DFT results

Q: What does HSEsol+SOC give for Pd₆AuCu₂Sn₃ (Pmmm) (-1.5% isotropic strain within the (010) plane)?
A: The density of states within about 0.4 eV of the Fermi level is 0.365 states/eV per atom.

Q: What does SCAN give for SrMg2Ir4Si4 (I-42m)?
A: The density of states within about 0.4 eV of the Fermi level is 0.386 states/eV per atom.

Q: What does hybrid DFT (HSE06) give for BaCaCu8Sb4 (C2/m)?
A: The density of states within about 0.4 eV of the Fermi level is 0.286 states/eV per atom.

Task: estimate the DFT (LDA) result for W₅CoRu₅Pt (Imm2) (in the unit cell of Nb₅CoRu₅Pt).
Answer: density of states within about 0.4 eV of the Fermi level 1.044 states/eV per atom, spin polarisation near the Fermi level -3.68 % and largest spin moment on one atom 0.826 μB

Q: What does DFT (LDA) give for Nb2Re2S5Te3 (P3m1) (-2% biaxial strain in the (0001) plane)?
A: The density of states within about 0.4 eV of the Fermi level is 0.689 states/eV per atom.

Q: What does SCAN+rVV10 give for Ta₃FeCo₇Sn (R3m) (under an applied pressure of 3 GPa)?
A: The density of states within about 0.4 eV of the Fermi level is 1.002 states/eV per atom, the spin polarisation near the Fermi level is -16.59 % and the largest spin moment on one atom is 2.079 μB.

Task: estimate the DFT (r2SCAN) result for Sc₈B₂N₂Se₃S (C2/m) (in the unit cell of Sc₈C₂N₂Se₃S).
Answer: density of states within about 0.4 eV of the Fermi level 0.181 states/eV per atom

Task: estimate the WC result for PdMn (P4/mmm).
Answer: density of states within about 0.4 eV of the Fermi level 0.544 states/eV per atom and largest spin moment on one atom 3.577 μB
In experiments on PdMn (CuAuI type, P4/mmm), the ordered moment is 4.4 μB (for Mn, 298 K, neutron diffraction).

Task: estimate the DFT-PBEsol result for Fe₃Pt₈ (C2/m).
Answer: density of states within about 0.4 eV of the Fermi level 0.998 states/eV per atom, spin polarisation near the Fermi level -12.03 %, shear modulus (Hill average) 91.55 GPa, Young's modulus (Hill average) 244.9 GPa, largest spin moment on one atom 3.164 μB and Poisson's ratio (Hill average) 0.338

Q: What does r²SCAN+D3(BJ) give for WMo₂TiSe₈ (P3m1) (uniaxially strained by +3.6% along [11-20], zero transverse strain)?
A: The density of states within about 0.4 eV of the Fermi level is 0.156 states/eV per atom, the energy relative to the unstrained cell is 13.44 meV/atom and the uniaxial stress, positive in tension is 5.513 GPa.

Q: What does DFT-PBEsol give for Mn₃Pd₇ (C2/m) (ferromagnetic)?
A: The density of states within about 0.4 eV of the Fermi level is 0.852 states/eV per atom, the spin polarisation near the Fermi level is 22.65 % and the largest spin moment on one atom is 3.868 μB.

Q: What does hybrid DFT (HSE06) give for Cu2SnTe3 (Cm) (Cm order)?
A: The density of states within about 0.4 eV of the Fermi level is 0.235 states/eV per atom.

Q: What does DFT-PBEsol give for V₂CrFe₉ (P4/mmm) (remark: doubtful: it relaxed to a cell whose proportions differ from the given one's by over 8%)?
A: The density of states within about 0.4 eV of the Fermi level is 1.058 states/eV per atom, the spin polarisation near the Fermi level is -28.89 %, the shear modulus (Hill average) is 126.3 GPa, the Young's modulus (Hill average) is 323.3 GPa, the elastic constant C11 is 347.8 GPa and the elastic constant C12 is 203.0 GPa.

Q: What does DFT-PBEsol give for Fe₇Co₅PtNi (P4mm)?
A: The density of states within about 0.4 eV of the Fermi level is 0.952 states/eV per atom, the spin polarisation near the Fermi level is -61.69 % and the largest spin moment on one atom is 2.778 μB.

Q: What does DFT-PBEsol give for K₄NiO₄ (C2/m) (antiferromagnetic order between adjacent (010) planes)?
A: The density of states within about 0.4 eV of the Fermi level is 0.664 states/eV per atom, the largest spin moment on one atom is 0.882 μB and the energy relative to the ferromagnetic start is 33.99 meV per Ni atom.

Task: estimate the DFT (r2SCAN) result for TiNi₄Zn₂Ge (P4/mmm) (P4/mmm ordering, 100% unlike pairs).
Answer: density of states within about 0.4 eV of the Fermi level 0.628 states/eV per atom

Q: What does WC give for Mo₂InGaO₈ (Imm2) (under an applied pressure of 7.5 GPa)?
A: The density of states within about 0.4 eV of the Fermi level is 0.367 states/eV per atom, the spin polarisation near the Fermi level is 35.09 % and the largest spin moment on one atom is 0.978 μB.

Q: What does WC give for Zr₂CrTi₂Mn (Cmcm)?
A: The density of states within about 0.4 eV of the Fermi level is 1.095 states/eV per atom.

Task: estimate the GAM result for LaCu₂O₄ (I4₁/a).
Answer: density of states within about 0.4 eV of the Fermi level 0.402 states/eV per atom, spin polarisation near the Fermi level 10.64 % and largest spin moment on one atom 0.198 μB

Q: What does DFT (r2SCAN) give for Sc6Ru3Pd2 (Immm)?
A: The density of states within about 0.4 eV of the Fermi level is 0.486 states/eV per atom, the shear modulus (Hill average) is 43.48 GPa, the Young's modulus (Hill average) is 116.5 GPa, the Poisson's ratio (Hill average) is 0.340, the longitudinal speed of sound in a polycrystal is 5.215 km/s and the transverse speed of sound in a polycrystal is 2.570 km/s.

Task: estimate the DFT-PBEsol result for W₂Fe₃As (P6₃/mmc) (120° magnetic order).
Answer: density of states within about 0.4 eV of the Fermi level 1.392 states/eV per atom, largest spin moment on one atom 0.681 μB and energy relative to the parallel start 36.06 meV per Fe atom

Task: estimate the DFT (r2SCAN) result for MgYPd₄SnPb (C2/m).
Answer: density of states within about 0.4 eV of the Fermi level 0.403 states/eV per atom

Task: estimate the DFT (LDA) result for Zr₄S₅Se₂Te (P3m1).
Answer: density of states within about 0.4 eV of the Fermi level 0.499 states/eV per atom

Task: estimate the hybrid DFT (HSE06) result for Ti₂CrCN₂ (Fmm2).
Answer: density of states within about 0.4 eV of the Fermi level 0.189 states/eV per atom and largest spin moment on one atom 2.419 μB